| formula | case | theory | remark | result |
|---|---|---|---|---|
| amorphous InGaZnO4 with 6.9 OH per nm² | Zr atom (in C7H12NOZr; bonded to O, N and 5 C, and to 2 O of the surface) of the adsorbed product of the step O-Zr(C5H5)(NMe2)2* + H2O → O-Zr(C5H5)(NMe2)(OH)* + HNMe2 (earlier: ZrCp(NMe2)3 binds at O-H and loses NMe2 as HNMe2), coverage 0.86 per nm² | HSE06 ΔSCF on r2SCAN+rVV10 geometries | its lab check passed, but had no case like this; one small patch, and a learned potential made the glass; the surface is metastable, as it has a lower form; its calibration, in a metal, may not carry over; the product may have lower forms; less sure for a transition metal in a compound | core-level Zr 3d5/2 binding energy (from the vacuum level of the adsorbate-free surface, calibrated to one measured line) 185.97 eV |
| bare Cu(111) | Zr atom (bonded to 4 N, and to Cu of the surface) of intact adsorbed Zr(NMe2)4, coverage 0.67 per nm² | RPBE ΔSCF on r2SCAN+rVV10 geometries | its lab check passed, but had no case like this; its calibration, in a metal, may not carry over; less sure for a transition metal in a compound | core-level Zr 3d5/2 binding energy (from the Fermi level, calibrated to one measured line) 180.27 eV |
| hydroxylated monoclinic ZrO2(-111), with 4.5 bridging OH per nm² | surface Zr atom (bonded to 6 O, and to N of the adsorbate; 1.6 Å below the adsorbate-free surface's top heavy atom) beside intact adsorbed NF3, coverage 0.75 per nm² | r2SCAN ΔSCF on r2SCAN+rVV10 geometries | its lab check passed, but had no case like this; its calibration, in a metal, may not carry over; at best metastable, as a reacted form is lower; less sure for a transition metal in a compound | core-level Zr 3d5/2 binding energy (from the vacuum level of the adsorbate-free surface, calibrated to one measured line) 185.87 eV |
| α-cristobalite SiO2(101) with 2.4 OSiMe3 and 2.4 OH per nm² | Zr atom (in a molecule with no bond to the surface; bonded to 3 N and 5 C) of intact adsorbed ZrCp(NMe2)3, coverage 0.61 per nm² | r2SCAN ΔSCF on r2SCAN+rVV10 geometries | its lab check passed, but had no case like this; one of several forms of this termination; its calibration, in a metal, may not carry over; less sure for a transition metal in a compound | core-level Zr 3d5/2 binding energy (from the vacuum level of the adsorbate-free surface, calibrated to one measured line) 184.74 eV |
| clean Ge(100)-p(2×2) surface with asymmetric dimers | Zr atom (in C6H18N3Zr; bonded to 3 N, and to 2 Ge of the surface) of the adsorbed product of the step Zr(NMe2)4 → Zr(NMe2)3* + NMe2*, θ = 0.78 nm⁻² | PBEsol ΔSCF on r2SCAN+rVV10 geometries | its lab check passed, but had no case like this; its calibration, in a metal, may not carry over; the product may have lower forms; less sure, as electrons probably drifted into a level that the hole pulls down; less sure for a transition metal in a compound | core-level Zr 3d5/2 binding energy (from the vacuum level of the adsorbate-free surface, calibrated to one measured line) 185.05 eV |